First-principles data

Task: estimate the r2SCAN+U result for Pb2NiPuO8 [Cmmm].
Answer: electron effective mass 20.00 mₑ

Task: estimate the r2SCAN+rVV10 result for C8H7NO3 [Pc].
Answer: electron effective mass 3.50 mₑ

Q: What does r²SCAN give for Li5 O4 Sb1 [#11]?
A: The electron effective mass is 1.10 mₑ.

Q: What does r2SCAN+rVV10 give for Au1 Cs1 Se1 [#63]?
A: The electron effective mass is 0.39 mₑ.

Task: estimate the r2SCAN+rVV10 result for Li2PbGeBr6 [R3].
Answer: electron effective mass 1.20 mₑ

Q: What does r2SCAN+rVV10 give for Al2 Ba1 Te4 [#125]?
A: The electron effective mass is 0.33 mₑ.

Q: What does r2SCAN+rVV10 give for C5H4LiNO3S [P-1]?
A: The electron effective mass is 16.00 mₑ.

Task: estimate the r2SCAN+rVV10 result for C2H6N8O3 [#2].
Answer: electron effective mass 6.50 mₑ

Q: What does r²SCAN give for Sr13Y6F43 [R3]?
A: The electron effective mass is 1.10 mₑ.

Q: What does r2SCAN+rVV10 give for Bi1 Ce1 S4 Tl2 [#10]?
A: The electron effective mass is 0.35 mₑ.

Task: estimate the r²SCAN result for BePuO4(OH) [C2/c].
Answer: electron effective mass 8.00 mₑ

Q: What does r2SCAN+rVV10 give for C8H16Br2S2Se [#15]?
A: The electron effective mass is 1.10 mₑ.